Simulation summary

With optB88-vdW//r2SCAN+rVV10, we obtain for (cyclopentadienyl)trimethoxohafnium adsorbed on bare TiN(100) (1.16 nm² cell) (remark: not checked against measurements; crowded by its periodic images) a molecular adsorption energy (negative if bound) of -3.16 eV.
Calculations on a single Ru adatom on one pseudomorphic layer of Pd grown on Mo(110) with transition-state theory on RPBE with r2SCAN+rVV10's prefactor (remark: not checked against measurements; the added element's arrangement is assumed) yield a rate per path of hopping in the easiest direction (25 °C) of 270000 s⁻¹, a rate per path of hopping in the easiest direction (100 °C) of 7.1e+06 s⁻¹, a rate per path of hopping in the easiest direction (250 °C) of 2.9e+08 s⁻¹ and a rate per path of hopping in the easiest direction (400 °C) of 2.2e+09 s⁻¹.
With HSE06 on r2SCAN+rVV10 geometries, we obtain for zinc-blende-type GaN alloyed with Mg and Zr at cation fractions of 12.5% and 12.5%, respectively (zero pressure, one Ga36Mg6Zr6N48 SQS) (remark: not checked against measurements) a highest filled level relative to the wurtzite phase's (aligned at the anions) of -0.21 eV and a lowest empty level relative to the wurtzite phase's (aligned at the anions) of -0.11 eV.
With ωB97M-V//ωB97X-D3(BJ), we obtain for the gas-phase dissociative electron attachment e⁻ + GaBr3(NHMe2) → GaBr2(NHMe2)⁻ + Br (remark: not checked against measurements) a thermochemical threshold energy at 0 K of 1.33 eV.
With r2SCAN, we obtain for vacancy-compensated Mg-doped Pca2₁ HfO2, Mg on 3.12% of cation sites and vacancies on 1.56% of O sites ((111) thin film under +3% epitaxial strain, equal biaxial, one Hf31MgO63 SQS supercell, single-domain, Cartesian 1 along the longest lattice vector of the polar cell, 3 along +P with fluorite as the zero of polarization) (remark: not checked against measurements) a piezoelectric constant e31 of -4.73 C/m², a piezoelectric constant e32 of -2.48 C/m², a piezoelectric constant e15 of -0.67 C/m² and a piezoelectric constant e24 of 0.48 C/m².
Calculations on the silver impurity atom on the (111) facet of Cu (Fm-3m, no. 225) (Ag_ad attached to the A step, unreconstructed (557) vicinal with 12.4 Å wide terraces, step coverage 1 Ag per 7.6 Å) with PBEsol (remark: converged only to about 0.04 eV) yield a change in the work function from the clean surface's of -0.15 eV.
With r2SCAN ΔSCF on r2SCAN+rVV10 geometries, we obtain for a C atom (bonded to 2 H and C, and to Ir of the surface; one of 2 alike) of intact adsorbed C2H4 on (2×2) phase of fcc-site O on Ir(111) at 1/4 ML coverage (at a coverage of 0.98/nm²) (remark: not checked against measurements) a core-level C 1s binding-energy shift (relative to C bonded to 2 H and C in gaseous C2H4, after adding the adsorbate-free surface's work function) of -1.55 eV, an initial-state part of the C 1s shift (relative to C bonded to 2 H and C in gaseous C2H4, after adding the adsorbate-free surface's work function) of 1.74 eV and a final-state (screening) part of the C 1s shift (relative to C bonded to 2 H and C in gaseous C2H4, after adding the adsorbate-free surface's work function) of -3.29 eV.
With ωB97M-V//ωB97X-D3(BJ), we obtain for the gas-phase dissociative electron attachment e⁻ + MoF5(NHtBu) → MoF5 + NHtBu⁻ (remark: not checked against measurements) a thermochemical threshold energy at 0 K of 1.25 eV.
Calculations on Gd-doped wurtzite AlN with Gd on 8.33% of cation sites (film orientation (0001), -2% biaxial strain, single quasi-random Al44Gd4N48 supercell, lowest unconstrained path located for switching 48 formula units) with HSE06 on r2SCAN+rVV10 geometries (remark: 4f levels left out) yield a theoretical band gap (at the transition state) of 4.52 eV.
With HSE06 ΔSCF, we obtain for a Ga atom (bonded to 4 O at 1.77 to 1.93 Å; 5.9 Å from the defect's centre; 2.2 Å into the amorphous InGaZnO4 from the interface) at C on O's site with added H (charge +3; 0.3 Å into the amorphous InGaZnO4 from the interface) in a stack of amorphous InGaZnO4 capped with amorphous Al2O3 (remark: atoms' shifts narrowly missed their lab check; one small model of the interface; includes a wider rearrangement of the stack; atoms move off their sites; a lower structure may be missing) a core-level Ga 2p binding-energy shift (relative to the mean line inside the amorphous InGaZnO4 without the defect) of 0.05 eV.
With binary-encounter-Bethe (BEB) theory on Hartree-Fock orbitals with an ωB97M-V threshold, we obtain for gaseous SiF(NMe2) (name: (dimethylamido)fluorosilicon) (remark: not checked against measurements) a total electron-impact ionization cross section at 70 eV of 11.0 Å², a total electron-impact ionization cross section at 100 eV of 10.9 Å², a total electron-impact ionization cross section at 200 eV of 8.85 Å², a total electron-impact ionization cross section at 500 eV of 5.29 Å² and a total electron-impact ionization cross section at 1000 eV of 3.23 Å².
Calculations on a 3-atom Sb cluster on α-cristobalite SiO2(101) with 4.9 F per nm² (lowest form found, unreacted with the surface) with r2SCAN+rVV10 (remark: this method missed its lab check) yield a binding energy per atom against isolated adatoms (positive if bound) of 1.69 eV, an energy to detach one atom as an isolated adatom of 2.31 eV and a binding energy per atom against free atoms (positive if bound) of 1.86 eV.